Formula, Case, Functional, Remark, "Shortest hydrogen bond donated by surface O-H groups, H···N distance [Å]", Largest change in fluorine-nitrogen bond length on adsorption [Å]
NF3 adsorbed on hydroxylated β-Ga2O3(010) with 5.8 terminal OH and 5.8 bridging OH per nm², "intact molecule, surface coverage 0.73 nm^-2", r²SCAN+rVV10, "at best metastable, as a reacted form is lower in r2SCAN+rVV10", 2.11, 0.026